First-principles data

We ran RPBE//rev-vdW-DF2 on the reaction CHCCHCHCHC* → CHCHCHC* + CHC* on Ni/Si-terminated NiSi(010) (axes b < a < c) (remark: not checked against measurements; the surface itself rearranges) and found that its energy change of the surface reaction, each species adsorbed on its own is 0.62 eV.
We ran r2SCAN+rVV10 on the reaction (O)2AlCl* + H2O → (O)2Al(OH)* + HCl (co-reactant's ligand exchange; following O-H* + AlCl3 → O-AlCl2* + HCl and then O-H* + O-AlCl2* → (O)2AlCl* + HCl; the grafted Al is bonded to two O and one OH of the surface) on OH-functionalized amorphous SiO2 (4.1 groups/nm²) (periodic cell with a 1.45 nm² cross section) (remark: not checked against measurements; one patch of a glass that a learned potential made) and found that its ΔE_rxn (separated reactants → separated products) is 0.49 eV, its reaction energy from separated reactants to separated products at the most favorable site found is 0.22 eV, its E(adsorbed products before desorption) − E(separated reactants) is 0.26 eV and its ΔE_des (gaseous product) is 0.23 eV.
We ran rev-vdW-DF2//r2SCAN+rVV10 on the etch step (*Ge)3GeBr + Cl2(g) → (*Ge)2GeBrCl + *GeCl (Cl2 breaking the Ge-Ge back bond) on Ge(111) with every top Ge atom bearing a single Br (lateral cell area of 1.25 nm²) (remark: not checked against measurements; an adsorbed atom ends beneath the surface) and found that its ΔE (separated reactants → product, best site) is 0.72 eV.
When the etch step *AlCl + HCl(g) → *AlCl-Cl + H (on 1 Cl) (HCl splitting its H-Cl bond; once the site has reacted with 1 HCl) on bare amorphous Al2O3 (at a site with one Al that starts bonded to O at 1.71, O at 1.79, O at 1.82 and Cl at 2.11 Å, 1.11 nm² cell) is calculated with HSE06-D3(BJ)//r2SCAN+rVV10 (remark: not checked against measurements; one patch of a glass that a learned potential made; other bonds change too; the product isn't quite the equation's), the ΔE_rxn from isolated reactants to product is -0.42 eV.
We ran r2SCAN+rVV10//rev-vdW-DF2 on conversion of surface-bound cyclo[C(CH2)CCCHCH(O)] to cyclo[C(CH)CCCHCH(O)] by O adatoms, with OH* as co-product, on Ir(100) (remark: not checked against measurements) and found that its energy change of the surface reaction, each species adsorbed on its own is 0.13 eV.
When cleavage of Si3H8* into SiH3SiH2SiH2* + H* on a Mo3Si(110) slab terminated by Si and pre-covered by 3.0 CO per nm² (simulation cell of 1.35 nm² in the surface plane) is calculated with RPBE//rev-vdW-DF2 (remark: not checked against measurements; it may split as it lands), the energy change of the surface reaction, each species adsorbed on its own is 0.00 eV.
We ran RPBE//rev-vdW-DF2 on the reaction Al(N(CH3)2)2F* → Al(N(CH3)2)F* + N(CH3)2* on Al-terminated D023-ZrAl3(110) (remark: this method puts whole depositions too far uphill) and found that its energy change of the surface reaction, each species adsorbed on its own is -0.24 eV.
When the reaction Zn-O + HF → Zn-F + H-O of one molecule with one Zn-O bond in Zn2SiO4 (amorphous) (at one 2.04 Å bond chosen for a low-lying TS, where the attacked Zn has 5 O neighbors and the leaving O has 1 Si and 2 Zn, at 104° and 125° to the bond) is calculated with PBE0-D3(BJ) on r2SCAN+rVV10 geometries (remark: the same calculation in r2SCAN+rVV10 missed its lab check on reaction energies; a learned potential made the glass; other bonds change too; the search is unsure in glasses with a metal; the molecule falls apart with no barrier), the reaction energy relative to the gas-phase molecule and the pristine glass (negative = exothermic) is -0.87 eV.